Calculated properties

[r2SCAN] TaNb2Ge6 (C222), (001) surface, 6.7 Å film: average nearest-neighbor distance = 2.658 Å, height difference between the highest and lowest nuclei in the film = 4.773 Å, shortest interatomic distance = 2.589 Å